DFT results

WReO₆ (P4/mmm), neutral Hᵢ center, simulation box of 32 atoms by DFT (PBE) => density of states N(E) averaged over approximately EF ± 0.4 eV 0.194 states/eV per atom
Mg₆SbP₂As (C2/m) by DFT (PBEsol) => density of states N(E) averaged over approximately EF ± 0.4 eV 0.129 states/eV per atom
Si₄Ge₃Sn (P1) by DFT (PBE) => theoretical HOMO-LUMO gap 0.112 eV
Ge₂Si (I4̄m2), neutral Cuᵢ center, 30-site supercell, μ_Si at the Si-rich limit by PET-OMAD-S (machine-learned potential) => energy of formation 1.43 eV
Si2CGe (P3m1), (11-20) surface, 6.8 Å film by DFT (PBEsol) => surface energy 0.45 J/m2
Pb₃ZrTi₂O₉ (Pm), neutral V_Pb center (8-fold site), simulation box of 30 atoms by PBE0 (remark: doubtful) => theoretical largest energy gap near the Fermi level 2.629 eV
Sr₂ZrTiO₆ (P4mm) by B3LYP => theoretical Eg 4.34 eV
(112̄0)-oriented In₂AlPAs₂ surface (P3m1), 6.3 Å slab by DFT (PBE) => electron affinity χ 4.61 eV